DFT results

| Formula | Symmetry | Theory | E$_{f}$ [eV atom⁻¹] |
|---|---|---|---|
| CaKP | Pnma, orthorhombic | r2SCAN+rVV10 | -0.97 |